First-principles data

Crystal  Symmetry  Case  observed  Theory  Work function [eV]
IrNiGe$_{2}$(111)  P2$_{1}$/m  spin-restricted  -  r2SCAN+rVV10  4.94
TiHf$_{2}$Si$_{2}$(201)  P4/mbm  -  -  r2SCAN  4.25
K(110)  Im$\bar{3}$m  -  work function 2.39 eV (single crystal, (110) face)  r2SCAN+rVV10  2.43
ScHf5N3  C2/m  (10-1) surface  -  r2SCAN  3.50
ZrFeCo  Imma  (301) surface  -  r2SCAN  3.81
BiY$_{7}$N$_{7}$(001)  P4/mmm  -  -  r2SCAN  3.78
Ru$_{3}$B$_{2}$(10$\bar{1}$0)  P6$_{3}$/mmc  -  -  r2SCAN  4.82
Rh$_{2}$SiSb(102)  P2$_{1}$/m  -  -  PBEsol  4.65
CuPt$_{2}$(40$\bar{1}$)  C2/m  -  -  r2SCAN+rVV10  5.35
In$_{5}$Rh$_{3}$SiTe(010)  Fmm2  -  -  PBEsol  4.06
ZrMg$_{3}$S$_{4}$(10$\bar{1}$0)  P6$_{3}$/mmc  -  -  r2SCAN  3.69
CoGa2Al6  P-62m  (10-10) surface, no spin  -  r2SCAN  4.32
RhCu$_{2}$SiTe$_{4}$(001)  I$\bar{4}$2m  -  -  r2SCAN  4.69
AlRu$_{2}$GeSi(001)  P4/mmm  -  -  r2SCAN  4.59
Ru$_{4}$TiSi$_{5}$(113)  P4/mmm  -  -  r2SCAN  4.66
Sc2Ti5Al13  P4/mmm  (113) surface  -  r2SCAN  4.10
Ni5Pt4  I4/mmm  (301) surface  -  r2SCAN  5.05
ZrSiO(150)  Cmcm  -  -  r2SCAN  4.29
Ni$_{2}$Zr$_{2}$Hf(100)  P4/mbm  spin-restricted  -  r2SCAN  3.85
ordered RhIn$_{0.5}$Al$_{0.5}$(102)  P4/mmm  -  -  r2SCAN+rVV10  4.86
Rh$_{2}$NiTi(113)  P4$_{2}$/mmc  spin-restricted  -  r2SCAN  4.54
Hf$_{5}$As$_{4}$(10$\bar{1}$2)  P6$_{3}$/mcm  -  -  r2SCAN  3.62
RuSc$_{6}$Te$_{2}$(10$\bar{1}$0)  P$\bar{6}$2m  -  -  r2SCAN+rVV10  3.17
Sc$_{3}$Lu$_{2}$O$_{7}$(20$\bar{3}$)  C2/m  -  -  r2SCAN  3.29
LiSiB(10$\bar{1}$0)  P6$_{3}$mc  -  -  r2SCAN  2.34
Pd$_{4}$Fe$_{3}$(31$\bar{1}$)  C2/m  -  -  r2SCAN  4.68
W$_{3}$Si$_{4}$(112)  I4/mmm  -  -  r2SCAN  4.24
YSi$_{2}$(21$\bar{3}$0)  P6/mmm  -  YSi2 (phase not stated): work function 3.48 eV (thermionic emission)  LDA  4.23
Bi10Se3  R-3m  (0001) surface  -  r2SCAN+rVV10  4.12
Pd$_{6}$FeLa$_{2}$(111)  Fm$\bar{3}$m  -  -  r2SCAN  4.19
Co$_{3}$MnTa$_{2}$(01$\bar{1}$5)  R$\bar{3}$m  -  -  r2SCAN  4.57
OsW$_{5}$NbTa$_{2}$(11$\bar{2}$)  C2/m  -  -  r2SCAN  4.74